Simulation summary

binary-encounter-Bethe (BEB) theory on G0W0 levels//ωB97X-D3(BJ) predicts that gaseous PH2(hmds) (name: (bis(trimethylsilyl)amino)phosphine) (remark: not checked against measurements) has an electron-impact ionization rate coefficient (Maxwellian electrons, kT = 2 eV) of 8.5e-16 m³/s, an electron-impact ionization rate coefficient (Maxwellian electrons, kT = 3 eV) of 7e-15 m³/s, an electron-impact ionization rate coefficient (Maxwellian electrons, kT = 5 eV) of 4.6e-14 m³/s and an electron-impact ionization rate coefficient (Maxwellian electrons, kT = 10 eV) of 2.4e-13 m³/s. binary-encounter-Bethe (BEB) theory on Hartree-Fock orbitals with an ωB97M-V threshold predicts that gaseous CoClBr (name: bromochlorocobalt) (remark: not checked against measurements) has an electron-impact ionization rate coefficient (Maxwellian electrons, kT = 2 eV) of 1.9e-16 m³/s. binary-encounter-Bethe (BEB) theory on G0W0 levels//ωB97X-D3(BJ) gives gaseous SiH2(OH)2 (name: dihydroxysilane) (remark: not checked against measurements) an electron-impact ionization rate coefficient (Maxwellian electrons, kT = 2 eV) of 7.6e-17 m³/s, an electron-impact ionization rate coefficient (Maxwellian electrons, kT = 3 eV) of 8.7e-16 m³/s, an electron-impact ionization rate coefficient (Maxwellian electrons, kT = 5 eV) of 7.2e-15 m³/s and an electron-impact ionization rate coefficient (Maxwellian electrons, kT = 10 eV) of 4.4e-14 m³/s. binary-encounter-Bethe (BEB) theory on G0W0 levels//ωB97X-D3(BJ) predicts that gaseous La(NH2)(NMe2)2 (name: amidobis(dimethylamido)lanthanum) (remark: not checked against measurements) has an electron-impact ionization rate coefficient (Maxwellian electrons, kT = 2 eV) of 1.7e-15 m³/s, an electron-impact ionization rate coefficient (Maxwellian electrons, kT = 3 eV) of 9.7e-15 m³/s, an electron-impact ionization rate coefficient (Maxwellian electrons, kT = 5 eV) of 4.9e-14 m³/s and an electron-impact ionization rate coefficient (Maxwellian electrons, kT = 10 eV) of 2.2e-13 m³/s. binary-encounter-Bethe (BEB) theory on G0W0 levels//ωB97X-D3(BJ) gives gaseous Mo(CO)(CNMe) (name: carbonyl(methyl isocyanide)molybdenum) (remark: not checked against measurements; a ground state's spin is unsure) an electron-impact ionization rate coefficient (Maxwellian electrons, kT = 2 eV) of 2.4e-15 m³/s, an electron-impact ionization rate coefficient (Maxwellian electrons, kT = 3 eV) of 1.1e-14 m³/s, an electron-impact ionization rate coefficient (Maxwellian electrons, kT = 5 eV) of 4.4e-14 m³/s and an electron-impact ionization rate coefficient (Maxwellian electrons, kT = 10 eV) of 1.7e-13 m³/s. binary-encounter-Bethe (BEB) theory on G0W0 levels//ωB97X-D3(BJ) gives gaseous Ir(hfac)(CO)2 (name: dicarbonyl(hexafluoroacetylacetonato)iridium) (remark: not checked against measurements) an electron-impact ionization rate coefficient (Maxwellian electrons, kT = 2 eV) of 5.5e-16 m³/s, an electron-impact ionization rate coefficient (Maxwellian electrons, kT = 3 eV) of 4.2e-15 m³/s, an electron-impact ionization rate coefficient (Maxwellian electrons, kT = 5 eV) of 2.8e-14 m³/s and an electron-impact ionization rate coefficient (Maxwellian electrons, kT = 10 eV) of 1.6e-13 m³/s. binary-encounter-Bethe (BEB) theory on G0W0 levels//ωB97X-D3(BJ) predicts that gaseous c-C4F6 (name: hexafluorocyclobutene) (remark: not checked against measurements) has an electron-impact ionization rate coefficient (Maxwellian electrons, kT = 2 eV) of 5.2e-17 m³/s, an electron-impact ionization rate coefficient (Maxwellian electrons, kT = 3 eV) of 6.7e-16 m³/s, an electron-impact ionization rate coefficient (Maxwellian electrons, kT = 5 eV) of 6.8e-15 m³/s and an electron-impact ionization rate coefficient (Maxwellian electrons, kT = 10 eV) of 5.2e-14 m³/s. binary-encounter-Bethe (BEB) theory on G0W0 levels//ωB97X-D3(BJ) gives gaseous RhI(CO)3 (name: tricarbonyliodorhodium) (remark: not checked against measurements) an electron-impact ionization rate coefficient (Maxwellian electrons, kT = 2 eV) of 1e-15 m³/s, an electron-impact ionization rate coefficient (Maxwellian electrons, kT = 3 eV) of 6.5e-15 m³/s, an electron-impact ionization rate coefficient (Maxwellian electrons, kT = 5 eV) of 3.4e-14 m³/s and an electron-impact ionization rate coefficient (Maxwellian electrons, kT = 10 eV) of 1.5e-13 m³/s. binary-encounter-Bethe (BEB) theory on G0W0 levels//ωB97X-D3(BJ) predicts that gaseous BH2I (name: iodoborane) (remark: not checked against measurements) has an electron-impact ionization rate coefficient (Maxwellian electrons, kT = 2 eV) of 3.3e-16 m³/s, an electron-impact ionization rate coefficient (Maxwellian electrons, kT = 3 eV) of 2.5e-15 m³/s, an electron-impact ionization rate coefficient (Maxwellian electrons, kT = 5 eV) of 1.5e-14 m³/s and an electron-impact ionization rate coefficient (Maxwellian electrons, kT = 10 eV) of 7e-14 m³/s. binary-encounter-Bethe (BEB) theory on Hartree-Fock orbitals with an ωB97M-V threshold predicts that gaseous RuH2Cl2 (name: dichlorodihydridoruthenium) (remark: not checked against measurements) has an electron-impact ionization rate coefficient (Maxwellian electrons, kT = 2 eV) of 1.6e-16 m³/s and an electron-impact ionization rate coefficient (Maxwellian electrons, kT = 3 eV) of 1.7e-15 m³/s. binary-encounter-Bethe (BEB) theory on G0W0 levels//ωB97X-D3(BJ) predicts that gaseous AlMe2(iPr) (name: isopropyldimethylaluminium) (remark: not checked against measurements) has an electron-impact ionization rate coefficient (Maxwellian electrons, kT = 2 eV) of 4.9e-16 m³/s, an electron-impact ionization rate coefficient (Maxwellian electrons, kT = 3 eV) of 4.1e-15 m³/s, an electron-impact ionization rate coefficient (Maxwellian electrons, kT = 5 eV) of 2.7e-14 m³/s and an electron-impact ionization rate coefficient (Maxwellian electrons, kT = 10 eV) of 1.4e-13 m³/s. binary-encounter-Bethe (BEB) theory on G0W0 levels//ωB97X-D3(BJ) predicts that gaseous WF4Cl (name: chlorotetrafluorotungsten) (remark: not checked against measurements) has an electron-impact ionization rate coefficient (Maxwellian electrons, kT = 2 eV) of 1.1e-16 m³/s, an electron-impact ionization rate coefficient (Maxwellian electrons, kT = 3 eV) of 1.1e-15 m³/s, an electron-impact ionization rate coefficient (Maxwellian electrons, kT = 5 eV) of 9.1e-15 m³/s and an electron-impact ionization rate coefficient (Maxwellian electrons, kT = 10 eV) of 6e-14 m³/s. binary-encounter-Bethe (BEB) theory on G0W0 levels//ωB97X-D3(BJ) predicts that gaseous TaCl2(OH) (name: dichloro(hydroxo)tantalum) (remark: not checked against measurements; a ground state's spin is unsure; spin-contaminated) has an electron-impact ionization rate coefficient (Maxwellian electrons, kT = 2 eV) of 1e-15 m³/s, an electron-impact ionization rate coefficient (Maxwellian electrons, kT = 3 eV) of 5.5e-15 m³/s, an electron-impact ionization rate coefficient (Maxwellian electrons, kT = 5 eV) of 2.7e-14 m³/s and an electron-impact ionization rate coefficient (Maxwellian electrons, kT = 10 eV) of 1.2e-13 m³/s. binary-encounter-Bethe (BEB) theory on G0W0 levels//ωB97X-D3(BJ) predicts that gaseous ZnMe(CH2Ph) (name: (benzyl)(methyl)zinc) (remark: not checked against measurements) has an electron-impact ionization rate coefficient (Maxwellian electrons, kT = 2 eV) of 9.5e-16 m³/s, an electron-impact ionization rate coefficient (Maxwellian electrons, kT = 3 eV) of 6.3e-15 m³/s, an electron-impact ionization rate coefficient (Maxwellian electrons, kT = 5 eV) of 3.6e-14 m³/s and an electron-impact ionization rate coefficient (Maxwellian electrons, kT = 10 eV) of 1.7e-13 m³/s. binary-encounter-Bethe (BEB) theory on G0W0 levels//ωB97X-D3(BJ) gives gaseous AsH(OiPr)2 (name: diisopropoxyarsine) (remark: not checked against measurements) an electron-impact ionization rate coefficient (Maxwellian electrons, kT = 2 eV) of 4.7e-16 m³/s, an electron-impact ionization rate coefficient (Maxwellian electrons, kT = 3 eV) of 4.2e-15 m³/s, an electron-impact ionization rate coefficient (Maxwellian electrons, kT = 5 eV) of 3e-14 m³/s and an electron-impact ionization rate coefficient (Maxwellian electrons, kT = 10 eV) of 1.7e-13 m³/s. binary-encounter-Bethe (BEB) theory on Hartree-Fock orbitals with an ωB97M-V threshold predicts that gaseous SiHMe2Cl (name: chlorodimethylsilane) (remark: not checked against measurements) has an electron-impact ionization rate coefficient (Maxwellian electrons, kT = 2 eV) of 1.8e-16 m³/s and an electron-impact ionization rate coefficient (Maxwellian electrons, kT = 3 eV) of 1.8e-15 m³/s.